Q: What does PET-OMAD-S (machine-learned potential) give for a Si atom occupying an Al lattice site (SiAl) in MgAl₂ (I4₁/amd) (under +1.5% of biaxial strain in the (001) plane, 1 in 16)?
A: The ΔE_sub is -0.03 eV.

Q: What does r²SCAN give for an As atom occupying a Ge lattice site (AsGe) in ordered Ge₀.₁Si₀.₉ (I4̄) (1 in 4) (remark: doubtful: it includes the strain energy of another functional's geometry)?
A: The ΔE_sub is 0.47 eV.

Task: estimate the r²SCAN result for Bi substituting for Sn in HfSn3S8 (R-3m) (1 in 6).
Answer: ΔE_sub 1.22 eV

Q: What does PET-OMat-S (machine-learned potential) give for a Bi atom occupying a Si lattice site (BiSi) in CdSnSi₂O₇ (C2) (1 in 6)?
A: The ΔE_sub is 7.13 eV.

Q: What does GGA-PBE give for an In atom occupying a Zn lattice site (InZn) in ordered Cd₀.₅Zn₀.₅SnO₃ (R3) (1 in 4)?
A: The ΔE_sub is -0.10 eV.

Q: What does PBE+D3 give for Al substituting for Si (site 2 of 2) in 4H-SiC (P63mc) (1 in 16) (remark: doubtful: it includes the strain energy of another functional's geometry)?
A: The ΔE_sub is 1.66 eV.

Q: What does PET-OMAD-S (machine-learned potential) give for a Cu atom occupying an Ir lattice site (CuIr) in HfIr₃ (Pm3̄m) (1 in 24)?
A: The ΔE_sub is 0.58 eV.

Q: What does r²SCAN give for a Ge atom occupying an Al lattice site (GeAl) in Zr₆AlSn (Pm3̄) (1 in 4)?
A: The ΔE_sub is -0.43 eV.

Q: What does GGA-PBE give for a Sn atom occupying an Al lattice site (SnAl) (next to 3 As and 1 Sb) in ordered AlAs₀.₅Sb₀.₅ (R3m) (1 in 14) (remark: doubtful)?
A: The ΔE_sub is 0.93 eV.

Task: estimate the r2SCAN+D3(BJ)-ATM result for a F atom occupying a C lattice site (FC) in HfTaC₂ (R3̄m) (1 in 14).
Answer: ΔE_sub -1.68 eV

Task: estimate the PET-MAD-S 1.6 (machine-learned potential) result for a N atom occupying a S lattice site (NS) in WSSe (P3̄m1) (under +1.5% of biaxial strain in the (0001) plane (on the ordered crystal's own axes), 1 in 8) (remark: doubtful: it includes the strain energy of another functional's geometry).
Answer: ΔE_sub 1.48 eV

Q: What does SevenNet-0 (machine-learned potential) give for a Pt atom occupying a Fe lattice site (PtFe) in Ni₃Fe (I4/mmm) (1 in 8)?
A: The ΔE_sub is 0.41 eV.